| Crystal | Space group | Case | Theory | Remark | Result |
|---|---|---|---|---|---|
| Ir(111) carrying 0.25 ML fcc-site O in a (2×2) overlayer, with 23.6 F atoms per nm² adsorbed | - | reaction 1/2 F2(g) → F(surface), simulation cell with a 1.02 nm² cross-section parallel to the surface | rev-vdW-DF2//r²SCAN+rVV10 | r2SCAN+rVV10 missed its lab check; a rebuilt layer, which a real surface needn't reach | mean energy change of the reaction on going from zero to this coverage -1.92 eV; mean energy of reaction for raising the coverage from 15.7 per nm² to this value -1.73 eV |
| monoclinic HfO2 | P21/c, #14 | Mg_Hf-Sn_Hf pair, lowest formation energy configuration for each q | DD-r²SCAN | not checked against measurements | Ω_rel for q = -2 with E_F at the valence-band maximum 3.5 Å3; relaxation volume ΔV_rel of the -2 charge state, Fermi energy at the conduction band edge 1.0 Å3; sensitivity of the defect formation energy to biaxial tensile strain in the (001) plane, charge state -2, electron chemical potential at the VBM -2 meV/%; formation energy change per unit tensile strain under [100] uniaxial stress, q = -2, E_F at the valence band maximum -98 meV/% |
| BN | P63mc | wurtzite structure, in tension along [0001], other stresses relaxed | PBEsol | - | true tensile stress at 1% strain 10.1 GPa; true tensile stress at 2.5% strain 23.8 GPa; true tensile stress at 5% strain 42.6 GPa; true tensile stress at 7.5% strain 55.8 GPa; true tensile stress at 8.8% strain 59.1 GPa; true tensile stress at 10% strain 60.5 GPa |
| α-Al2O3(0001) slab with a fluorinated surface holding 10.2 F per nm² | - | reaction Al* + NMe3(g) → Al(NMe3)* at a top Al atom (originally bonded to 3 F and 3 O), rebuilt surface geometry, in-plane cell area 1.37 nm² | rev-vdW-DF2//r²SCAN+rVV10 | not checked against measurements; a state may be metastable; the surface has many rebuilt forms, and lower ones may exist | ΔE_rxn for the ligand-uptake step -1.62 eV |
| wurtzite GaN with Zn on 4.17% of the cation sites and Ge on 4.17% of the cation sites | - | stress-free, one quasi-random Ga44Zn2Ge2N48 cell, uniform polarization reversal through the layered hexagonal structure | PBEsol | not checked against measurements | polarisation switching barrier 457.1 meV per formula unit; ΔE between final and initial polarization states, E_final − E_initial, with dopants kept on their original sites 0.5 meV per formula unit; ½ΔP on switching, c-axis component 133.9 μC/cm² |
| Σ73 (981)[-111] symmetric tilt grain boundary in bcc Mo | - | - | r²SCAN | not checked against measurements | work of separation relative to the crystal's relaxed free surfaces 4.78 J/m²; ideal brittle fracture energy of the perfect lattice on the GB planes 6.26 J/m² |
| HfZrO4 | Pc | Ti on Hf's site, net spin 2 μB at charge +2 and 1 μB at charge +1 | r²SCAN | the same atoms are lower as another defect; one charge would lose its carrier to a band; the host itself traps this carrier about as well; this method missed its lab check | E(2+/+) - E_VBM -0.24 eV; E_CBM - E(2+/+) 4.70 eV |
| amorphous indium gallium zinc oxide with an atomic ratio of In:Ga:Zn = 2:3:1 | - | O atom (bonded to 1 In and 2 Ga; 3.63 Å from the defect) at an O vacancy holding two H (charge +2; as one H on metal and a hydroxyl; the missing O was bonded to 1 In and 2 Ga; nearest metals Ga at 1.8 Å, In at 2.2 Å, Ga at 2.5 Å, Ga at 3.4 Å and Ga at 3.8 Å) | r²SCAN | not checked against measurements; a learned potential made the glass; without the cell's charged background, about 0.2 eV higher per unit of positive charge; with the core hole its sign may differ | O 1s binding energy shift in the initial-state approximation, relative to the O mean in the pristine film 0.44 eV; O 1s binding energy shift without final-state effects, relative to the same atom in the absence of the defect 0.29 eV |
| InGaZnO4 in the amorphous phase | - | O atom (bonded to 2 In and 1 Zn; 3.61 Å from the defect) at an O vacancy (charge +2; the missing O was bonded to 2 Ga and 1 Zn; nearest metals Zn at 2.1 Å, Ga at 2.4 Å, Zn at 2.9 Å, Ga at 2.9 Å and In at 3.1 Å) | r²SCAN | such values missed their lab check; a learned potential made the glass | ¹⁷O NMR quadrupolar coupling parameter C_Q 3.89 MHz; EFG asymmetry parameter η 0.55 |
| reactant complex of the gas-phase abstraction Ti(CH3)2Cp2 + O → Ti(CH2)(CH3)Cp2 + OH | - | in the S = 1 spin state | ωB97X-D3(BJ) | - | interatomic distance R(C-H) for the bond cleaved during the reaction 1.10 angstrom; bond order (Mayer) of the C–H bond broken on going from reactants to products 0.93; O–H distance (bond formed in the reaction) 2.49 angstrom; MBO(O–H) for the bond formed during the reaction 0.00 |
| m-ZrO2 | - | Ti_Zr-Y_Zr pair, charge 0, spin 1/2, about C1 symmetry, nucleus: Ti with 6 O at 1.85 to 2.14 Å, part of the defect, 2.85 Å from the atom with the most spin | DD-PBE0 on HSE06 geometries | a lower, rearranged state exists | Voronoi spin population of the atom -0.019 electrons |
| NbN | Fm-3m, #225 | biaxial tension, ε_xx = ε_yy, σ_zz = 0, z ⊥ (100) | r²SCAN | in r2SCAN the structure is unstable, or nearly so, even before it's strained | mean in-plane Cauchy stress at a biaxial strain of 0.8% 5.89 GPa; mean in-plane Cauchy stress at a biaxial strain of 2% 13.3 GPa; mean in-plane Cauchy stress at a biaxial strain of 4% 23.2 GPa; mean in-plane Cauchy stress at a biaxial strain of 6% 30.4 GPa; mean in-plane Cauchy stress at a biaxial strain of 8% 35.0 GPa; mean in-plane Cauchy stress at a biaxial strain of 10% 37.9 GPa |
| hydroxylated α-cristobalite SiO2(101) (single silanols, 4.9 OH/nm²) | - | band of the bend of CH bonded to two C and Ru (mixed with the Si-O stretch of OH bonded to Ru and Si; the 5th highest in wavenumber of 5 such; 6 modes per cell) at the reacting site before the step O-Ru(C5H5)* + H2O + H2O → O-Ru(OH)* + CpH + H2O (earlier: RuCp2 binds at O-H and loses Cp as CpH), cell covering 1.6 square nanometres | rev-vdW-DF2 | not checked against measurements | IR intensity per cell from the dynamic dipole normal to the surface 72 km/mol |
| amorphous In-Zn oxide (In:Zn = 2:1) | - | Zn atom (bonded to 4 O; 3.73 Å from the defect) at an O vacancy holding two H (charge 0; as two H on metals; the missing O was bonded to 4 In; nearest metals In at 2.1 Å, In at 2.3 Å, In at 2.4 Å, In at 2.8 Å and Zn at 3.7 Å) | HSE06 on r²SCAN geometries | such values missed their lab check; a learned potential made the glass | C_Q (e²qQ/h) of ⁶⁷Zn 26.2 MHz |
| anatase TiO2 | I41/amd | Co on Ti's site, charge -2, spin 3/2, about C2 symmetry, nucleus: O with 2 Ti at 1.83 to 1.91 Å and 1 Co at 2.03 Å, 2.03 Å from the atom with the most spin, mean of 2 alike | r²SCAN on HSE06 geometries | - | C_Q(¹⁷O) -1.03 MHz; Voronoi spin population of the atom 0.036 electrons |
| Ta(110) with 4.9 Cl per nm² on its terrace | - | etch step *TaOCl + *Cl → TaOCl2(g) (the Ta is an adatom, and takes Cl from the terrace), 1.23 nm² cell | transition-state theory on RPBE//r²SCAN+rVV10 | not checked against measurements; the products lie above the transition state | log10 of the rate constant for crossing the barrier (in s⁻¹) at 25 °C 3.5; log10 of the rate constant for crossing the barrier (in s⁻¹) at 250 °C 7.3; log10 of the rate constant for crossing the barrier (in s⁻¹) at 600 °C 9.4 |
| Ta substituting for Al at the Σ9 (221)[1-10] symmetric tilt grain boundary in CsCl-type NiAl | - | 1.35 solute atoms per nm² | r²SCAN + Landauer transport | this method missed its lab check on pure metals' clean boundaries; a lower structure may exist; may not be converged | RA_doped − RA_clean 0.050 fΩ m²; area-normalized resistance 1.16 fΩ m²; mean probability of electron backscattering at the interface 55.2 %; conductance per area from the Landauer formula 0.4748 ×10¹⁵ S/m² |
| TaCl5 adsorbed at a hydroxylated β-Ga2O3(010) surface with 5.8 singly coordinated and 5.8 bridging OH per nm² | - | molecularly adsorbed at 0.73 per nm² | RPBE-D3//r²SCAN+rVV10 | not checked against measurements; a bond of the surface opens | E_ad (negative values indicate attraction to the surface) -1.75 eV |
| uncovered (110) surface of SnO2 with the rutile structure | - | ordered monolayer of the phosphonic acid C6H2F5O3P (R-PO(OH)2 → RPO3H* + H*, R = pentafluorophenyl, H* on a surface anion), molecular coverage 1.86 nm⁻², 2 per periodic cell | rev-vdW-DF2 | this kind of calculation missed its lab check; sensitive to the slab's thickness; protons moved, so the layer isn't quite the equation's product | adlayer thickness from the outermost atom of the uncoated surface to that of the adsorbates, disregarding hydrogen 5.9 angstrom |
| wurtzite AlN | - | Y_Al-V_Al pair, charge -1, spin 1, about Cs symmetry, nucleus: Al with 4 N at 1.87 to 1.89 Å, 1.88 Å from the atom with the most spin, mean of 2 alike | HSE06 | the isotropic part lacks core polarization | isotropic hyperfine parameter a for ²⁷Al -11.6 MHz; ²⁷Al anisotropic hyperfine constant b (A∥ = a + 2b) 0.80 MHz |
| C(100)-(2×1):H diamond, one H per dimer atom, loaded with 2.0 adsorbed HF per nm² | - | simulation cell with a 1.01 nm² cross-section parallel to the surface | r²SCAN+rVV10 | a rebuilt layer, which a real surface needn't reach; from a provisional projection | ICOHP(F-C), mean for added F bonded to 1 C -10.26 eV; mean ICOBI per F–C bond, added F with 1 C neighbors 0.79 |
| reaction Ru(EtCp)(dmpd)* → Ru(EtCp)* + dmpd* on Ru(0001) precovered with 7.5 NH per nm² | - | 1.59 nm² cell, dmpd: 2,4-dimethylpentadienyl | harmonic transition-state theory on r²SCAN+rVV10//rev-vdW-DF2 | the same calculation in rev-vdW-DF2 missed its lab check on clean surfaces' barriers; the layer has a lower arrangement that the search missed; DFT didn't follow the whole path; may be too fast, as any rise to the separated fragments isn't counted | log10(k_f/s⁻¹) at 200 °C -6.4; log10(k_f/s⁻¹) at 300 °C -3.1; log10(k_f/s⁻¹) at 400 °C -0.8; log10 γ (reaction probability per gas-phase collision with the surface, no blocking by the layer, 300 °C) -11.5 |
| W impurity at the Σ27 (115)/[1-10] symmetric tilt grain boundary in fcc Cu | - | segregant areal density 1.0 nm^-2 | RPBE | the same calculation in r2SCAN missed its lab check; may depend on the cell's size | minimum segregation energy over all sites, relative to the most stable bulk Cu site (negative if bound) -0.26 eV |
| a-In-Ga-O (cation ratio In:Ga = 3:1) | - | O atom (bonded to 3 In and 1 Ga; 2.56 Å from the defect) at interstitial H (charge -1; as H on metal; nearest metals In at 1.8 Å, In at 1.9 Å, In at 2.9 Å, In at 3.2 Å and In at 3.3 Å) | LAK on r²SCAN geometries | such values missed their lab check; a learned potential made the glass; usually not the lowest form at this charge | ¹⁷O NMR quadrupolar coupling parameter C_Q 2.65 MHz |